DFT results

second intermediate in the aqueous cleavage of the In-O bond of In(OH)2(H2O)-OSi(OH)3 (a cluster model of a silicate of In) by HF2⁻, 3 further explicit waters, etchant at 1 mol/L, a path on which the metal first binds the new group; at this point: with the bond whole and a new group other than water on the metal by B3LYP-D4/C-PCM => In–O_LG distance (LG: leaving group) 2.175 Å
reaction intermediate for In–O bond cleavage by Cl⁻ in In(OH)₂(H₂O)-OIn(OH)₂(H₂O) (In₂O₃ cluster model) in aqueous solution, 3 further explicit waters, etchant at 1 mol/L, a path on which the metal first binds the new group; at this point: with the bond whole and a new group other than water on the metal by B3LYP-D4/C-PCM => In–O_LG distance (LG: leaving group) 2.199 Å, indium–chlorine distance in the new bond 2.555 Å, angle θ between the newly formed bond and the bond to the leaving group (LG) 176 °